First-principles data

crystal, symmetry, case, method, remark, result
monoclinic Ba1 Ga2 O8 Si2, No. 15, "Tb-for-Ba substitution, at the chemical potential limit most favorable to the defect", r2SCAN with HSE06 band edges, -, defect formation enthalpy with the Fermi energy at midgap 1.07 eV
trigonal Cd2 Cs1 F6, No. 162, -, DFT-HSE06, -, calculated band gap 0.21 eV
Co3Se8, R-3, -, DFT-r2SCAN, -, stiffness constant D in the magnon dispersion E = Dq² 1150 meV Å²; exchange stiffness 2.3 pJ/m
tetragonal Ba2 Ni1 Ru1 Si2, No. 115, -, r2SCAN+rVV10, -, plasma frequency 2.26 eV; rms electron group velocity at EF 3.36 ×10⁵ m/s; interconnect figure of merit ρλ 33.8 ×10⁻¹⁶ Ω m²; lowest Drude plasma frequency 1.29 eV; maximum plasma frequency 2.61 eV; resistivity scaling figure of merit ρλ for the best axis 25.9 ×10⁻¹⁶ Ω m²
SiGe/a-Ca0.8Al0.2O1.1 interface, -, -, DFT-r2SCAN, a learned potential made the glass; this method failed its lab check, gate dielectric density 2.882 g/cm^3; insulator's high-frequency relative permittivity ε∞ 3.099
orthorhombic zinc tantalate, -, "W-for-Ta substitution, multiplicity 4, Wyckoff letter c, fractional position 0, 0.44, 0.25", r2SCAN with HSE06 band edges, -, no. of unpaired e⁻ (charge -1) 2
CuZn(110) on an AlPO4(10−12) (berlinite structure) substrate, -, -, r2SCAN+rVV10, this method failed a lab check: a work of adhesion's change between two substrates, ideal work of separation 0.49 J/m²
BaCaSnSb2, Cmc21, -, r2SCAN+rVV10, -, root-mean-square displacement of tin atoms along a at 298 K 0.149 Å; root-mean-square displacement of tin atoms along b at 298 K 0.132 Å; rms thermal displacement of Sn atoms parallel to c at 298 K 0.138 Å; root-mean-square displacement of antimony atoms along a at 298 K 0.127 Å; root-mean-square displacement of antimony atoms along b at 298 K 0.133 Å; rms thermal displacement of Sb atoms parallel to c at 298 K 0.151 Å
tetragonal Au2 Hf1 Zr3, No. 99, -, DFT-r2SCAN, -, hafnium electric field gradient (Vzz) 4.68 ×10²¹ V/m²; modulus of the hafnium nuclear quadrupole coupling e²Qq/h 381 MHz; position of the highest-frequency peak in the hafnium NQR spectrum 81.7 MHz
SrInAs, Pnma, -, HSE06+SOC, -, intrinsic S at T = 300 K (DOS scattering model) 5 μV K⁻¹
Ba3Sc4O9, R-3m, "K on Ba's site, site 6c at 0 0 0.42, in the growth that favours it most", r2SCAN with HSE06 band edges, -, defect formation enthalpy with the Fermi energy at midgap -0.60 eV
Yb2CuOsO6, C2/m, -, r2SCAN+U, -, ⟨V_Bader⟩(Yb) 13.3 Å³; ⟨V_Bader⟩(Cu) 10.0 Å³; ⟨V_Bader⟩(Os) 10.7 Å³; ⟨V_Bader⟩(O) 12.0 Å³